[PET-OMat-S (machine-learned potential)] HfZrTi4V2Si8 in Cmmm, orthorhombic (remark: doubtful: the cell and its end members may not have kept one structure): ΔH_mix relative to ZrTi2VSi4 (Pmmm) and HfTi2VSi4 (Pmmm) = 0.409 meV/atom